Ta₂SiGe (space group Immm, #71) by vdW-DF-cx -> calculated band gap 0.00 eV
HfSiO₄ (hafnium silicate) (space group Ima2, #46), uniaxial strain ε = -1% along [100] by HSE06@PBE -> calculated band gap 6.05 eV; vs observed: unstrained HfSiO4 (amorphous): band gap 6.0 eV